{"compound": "ErZrBi", "space_group": "P4/nmm", "method": "HSE06", "magnetization M [μB per atom]": 0.75}
{"compound": "cubic CoO", "space_group": "Fm-3m, no. 225", "system": "ε_biax = +1.6% in the (110) plane, all other strains zero", "method": "PBEsol", "remark": "not the ground state", "magnetization M [μB per atom]": 1.41}